{"formula": "tetragonal VPd", "sg": "P4/nmm, tetragonal", "case": "keeping the TaPd lattice", "xc": "MS-PBEl", "average DOS within approximately ±0.2 eV of the Fermi level [states/eV per atom]": 1.048}
{"formula": "tetragonal Ti3ReNi2", "sg": "P4/mmm, tetragonal", "case": "[100] axis strained uniaxially by +3%", "xc": "HSE06", "average DOS within approximately ±0.2 eV of the Fermi level [states/eV per atom]": 0.690, "ΔE vs. the undeformed cell [meV per atom]": 9.106, "uniaxial normal stress (compression negative) [GPa]": 6.864}
{"formula": "HfZrCoNi", "sg": "Amm2", "case": "+2% biaxial strain in the (001) plane, other dimensions held", "xc": "SCAN+rVV10", "average DOS within approximately ±0.2 eV of the Fermi level [states/eV per atom]": 0.824, "average vF [10⁵ m/s]": 2.919}
{"formula": "rhombohedral Pd2In", "sg": "R3m, rhombohedral", "xc": "BEEF-vdW", "average DOS within approximately ±0.2 eV of the Fermi level [states/eV per atom]": 0.524, "Drude ħω_p (rms average over x, y and z) [eV]": 5.803, "free-carrier plasma energy in the ab plane [eV]": 5.835, "Drude ħω_p (c-axis component) [eV]": 5.739, "orientationally averaged ρλ figure of merit [10⁻¹⁶ Ω m²]": 10.73, "ab-plane ρ × λ [10⁻¹⁶ Ω m²]": 10.04}
{"formula": "tetragonal La3ZnN", "sg": "P4/mmm, tetragonal", "xc": "PBEsol", "average DOS within approximately ±0.2 eV of the Fermi level [states/eV per atom]": 0.867, "G_VRH [GPa]": 32.34, "isotropic Young's modulus in the Voigt–Reuss–Hill (VRH) scheme [GPa]": 82.52, "C11 [GPa]": 99.23, "C12 [GPa]": 53.48, "C13 [GPa]": 35.83}
{"formula": "orthorhombic PtNi2", "sg": "Cmcm, orthorhombic", "xc": "WC", "average DOS within approximately ±0.2 eV of the Fermi level [states/eV per atom]": 1.500, "spin polarization near EF [%]": -64.97, "max. atomic spin moment ms [μ_B]": 0.748}
{"formula": "orthorhombic W2NiPt", "sg": "Pmmm, orthorhombic", "case": "keeping the W2RuPt lattice", "xc": "optB88-vdW", "average DOS within approximately ±0.2 eV of the Fermi level [states/eV per atom]": 0.927, "average vF [10⁵ m/s]": 3.021}
{"formula": "orthorhombic MoPt5", "sg": "Cmmm, orthorhombic", "case": "keeping the FePt5 lattice", "xc": "PBEsol", "average DOS within approximately ±0.2 eV of the Fermi level [states/eV per atom]": 1.054}
{"formula": "cubic ScZrGe4", "sg": "F-43m, cubic", "xc": "PBEsol", "average DOS within approximately ±0.2 eV of the Fermi level [states/eV per atom]": 0.865, "Drude ħω_p (rms average over x, y and z) [eV]": 4.160, "orientationally averaged ρλ figure of merit [10⁻¹⁶ Ω m²]": 12.41}
{"formula": "cubic Sr2ZrAlO6", "sg": "Fm-3m, cubic", "xc": "rMS-RPBEl", "average DOS within approximately ±0.2 eV of the Fermi level [states/eV per atom]": 0.462}
{"formula": "orthorhombic TiW2Co", "sg": "Imm2, orthorhombic", "xc": "WC", "average DOS within approximately ±0.2 eV of the Fermi level [states/eV per atom]": 0.977, "average vF [10⁵ m/s]": 2.837, "spin polarization near EF [%]": -3.70, "max. atomic spin moment ms [μ_B]": 1.171}
{"formula": "cubic BaO2 (barium peroxide)", "sg": "Fm-3m, cubic", "xc": "WC", "remark": "doubtful: a missing or small moment may come from starting with too little spin, or none", "average DOS within approximately ±0.2 eV of the Fermi level [states/eV per atom]": 2.874, "average vF [10⁵ m/s]": 1.262}
{"formula": "B27 titanium monosilicide", "case": "shear strain of +1.12% between the [100] and [010] directions", "xc": "MGGAC", "average DOS within approximately ±0.2 eV of the Fermi level [states/eV per atom]": 0.261}
{"formula": "monoclinic Pt3TeS5", "sg": "Cm, monoclinic", "case": "ε = +3% along [010], all other strain components zero", "xc": "rev-vdW-DF2", "average DOS within approximately ±0.2 eV of the Fermi level [states/eV per atom]": 0.114}
{"formula": "hexagonal ScCuSi", "sg": "P-62m, hexagonal", "xc": "SCAN", "average DOS within approximately ±0.2 eV of the Fermi level [states/eV per atom]": 0.173}
{"formula": "cubic TiOsIrIn", "sg": "F-43m, cubic", "xc": "r2SCAN+rVV10", "average DOS within approximately ±0.2 eV of the Fermi level [states/eV per atom]": 0.197, "average vF [10⁵ m/s]": 1.639}
{"formula": "hexagonal Mo2BSi", "sg": "P6_3/mmc, hexagonal", "xc": "PBEsol", "average DOS within approximately ±0.2 eV of the Fermi level [states/eV per atom]": 0.502, "G_VRH [GPa]": 108.3, "isotropic Young's modulus in the Voigt–Reuss–Hill (VRH) scheme [GPa]": 282.4, "C11 [GPa]": 340.4, "C12 [GPa]": 143.8, "C13 [GPa]": 224.1}
{"formula": "orthorhombic YbWO4", "sg": "Cmmm, orthorhombic", "xc": "PBEsol", "average DOS within approximately ±0.2 eV of the Fermi level [states/eV per atom]": 2.798, "G_VRH [GPa]": 66.64, "isotropic Young's modulus in the Voigt–Reuss–Hill (VRH) scheme [GPa]": 176.6, "Voigt-Reuss-Hill Poisson ratio ν_VRH": 0.325, "polycrystalline P-wave velocity [km s⁻¹]": 5.292, "vt (polycrystal) [km s⁻¹]": 2.694}
{"formula": "PdRh2", "sg": "P-3m1", "xc": "rev-vdW-DF2", "average DOS within approximately ±0.2 eV of the Fermi level [states/eV per atom]": 1.675, "average vF [10⁵ m/s]": 3.483}
{"formula": "AlCu", "sg": "Cm", "xc": "r2SCAN+SOC", "average DOS within approximately ±0.2 eV of the Fermi level [states/eV per atom]": 0.196}
{"formula": "tetragonal Nb4C3", "sg": "I4/mmm, tetragonal", "case": "keeping the W4C3 lattice", "xc": "PBEsol", "average DOS within approximately ±0.2 eV of the Fermi level [states/eV per atom]": 0.400}
{"formula": "trigonal NiCu2", "sg": "P-3m1, trigonal", "case": "[11-20] axis strained uniaxially by +1.5%", "xc": "SCAN", "average DOS within approximately ±0.2 eV of the Fermi level [states/eV per atom]": 0.573, "average vF [10⁵ m/s]": 4.959}
{"formula": "cubic PtAgCu2", "sg": "Fm-3m, cubic", "xc": "TM", "average DOS within approximately ±0.2 eV of the Fermi level [states/eV per atom]": 0.293, "average vF [10⁵ m/s]": 8.159}
{"formula": "Nb3W5", "sg": "Im-3m", "xc": "PBEsol", "average DOS within approximately ±0.2 eV of the Fermi level [states/eV per atom]": 0.443, "G_VRH [GPa]": 113.5, "isotropic Young's modulus in the Voigt–Reuss–Hill (VRH) scheme [GPa]": 298.7, "C11 [GPa]": 450.8, "C12 [GPa]": 178.9, "C44 [GPa]": 100.7}